First-principles data

With r²SCAN, we obtain for a (101)-oriented surface of HoFe₂Ge₂ (holmium iron germanide) in I4/mmm (terminated by half a layer of Ho over Fe) a surface energy of 1.68 J/m2.
With r²SCAN, we obtain for the (100) surface of LaPt2Ge2 in P4/nmm (ending in LaPt2Ge2 over LaPt2Ge2) a surface energy of 1.10 J/m2.
With r²SCAN, we obtain for a (100)-oriented surface of V₄Zn₅ intermetallic in I4/mmm (terminated by 2 Zn over V) a surface energy of 1.79 J/m2.
Calculations on a barium pyrovanadate(010) slab in P-1 (terminated by O over VO) with r²SCAN yield a surface energy of 0.40 J/m2.
Calculations on a monoclinic wolframite scandium niobate(010) slab (terminated by 2 O over Sc) with r²SCAN yield a surface energy of 0.96 J/m2.
With r²SCAN, we obtain for the (110) surface of zinc-blende MnSe in F-43m (ending in MnSe over MnSe) a surface energy of 0.52 J/m2.
Calculations on a (10-14)-oriented surface of NdZnSn intermetallic in P6₃/mmc (terminated by Zn over Sn, Sn, Zn and 4 Nd) with r²SCAN yield a surface energy of 1.01 J/m2.
With r2SCAN+rVV10, we obtain for a (10-10)-oriented surface of La₂Al₂I (lanthanum aluminum iodide) in P6₃/mmc (terminated by half a layer of La over Al₂I) a surface energy of 1.22 J/m2.